## orthorhombic ScAlB3 (space group Cmcm)
r2SCAN results
mean Bader basin volume V_Bader of Sc: 9.1 Å³
mean Bader basin volume V_Bader of Al: 4.9 Å³
mean Bader basin volume V_Bader of B: 11.8 Å³

## tetragonal Fe2ZnGa (space group P4/mmm)
r2SCAN results
interband contribution to ε2 at 3 eV: 19
interband contribution to ε2 at 5 eV: 11

## K2ZrSnTe4 (space group P2/m)
r²SCAN+rVV10 results
Re(ε) at 633 nm: 6.7
Im(ε) at 633 nm: 3.8

## monoclinic Ru2Sb3P (space group Pm)
r2SCAN results
nearest-neighbour Ru–P distance: 2.39 Å
nearest-neighbour Ru–Sb distance: 2.60 Å

## monoclinic C6H14N8O10S (space group C2/c)
r²SCAN + spin-orbit coupling results
SOC-corrected r2SCAN band gap: 3.42 eV

## NiRh6Ir (space group P4/mmm)
r2SCAN results
mean Bader basin volume V_Bader of Ni: 10.5 Å³
mean Bader basin volume V_Bader of Rh: 13.7 Å³
mean Bader basin volume V_Bader of Ir: 15.0 Å³

## orthorhombic Ca6GaAl2 (space group Immm)
r2SCAN results
magnetic moment: 0.1 Bohr magnetons per atom

## orthorhombic La3P2Se (space group Immm)
r²SCAN+rVV10 results
single-crystal elastic constant C11: 137 GPa
single-crystal elastic constant C12: 25.3 GPa
single-crystal elastic constant C13: 73.0 GPa
single-crystal elastic constant C22: 185 GPa
single-crystal elastic constant C23: 25.2 GPa
single-crystal elastic constant C33: 136 GPa

## orthorhombic MoO3 (space group Pnma)
HSE06 results
theoretical VBM–CBM gap: 3.0 eV
observed: optical gap = 3.05 eV (direct edge, optical spectra)

## MgPd14Ga (space group P4/mmm)
r2SCAN results
interband ε2 averaged over 800–2500 nm: 52

## tetragonal CoPd3 (space group I4/mmm)
r2SCAN results
formation energy: 0.0 eV/atom

## AuS2O6F2 (space group P-1)
r²SCAN+rVV10 results
average gold spin moment with its induced spin polarisation included: 1 μ_B

## Nb2MnFe5B2 (space group P4/mbm)
r2SCAN results
maximum ρλ over the transport axes: 21.6 ×10⁻¹⁶ Ω m²

## triclinic C22H16Ag4N14O12 (space group P-1)
r²SCAN + spin-orbit coupling results
energy separation of the spin-split valence bands: 0.00 meV
k-linear spin-splitting coefficient of the valence band: 0.00 eV Å
conduction band spin-splitting energy: 0.00 meV
k-linear conduction-band spin-splitting coefficient: 0.00 eV Å

## orthorhombic KClO3 (space group Pnma)
r2SCAN results
abs(CQ) for Cl: 55.5 MHz
highest Cl NQR frequency: 27.7 MHz

## FeNi2Rh (space group I4/mmm)
r2SCAN results
principal component of the electric field gradient at the iron site: 1.18 ×10²¹ V/m²
asymmetry parameter of the electric field gradient at Fe: 0.00
principal component of the electric field gradient at the nickel site: -1.97 ×10²¹ V/m²
asymmetry parameter of the electric field gradient at Ni: 0.00
abs(CQ) for Ni: 7.70 MHz
highest Ni NQR frequency: 3.85 MHz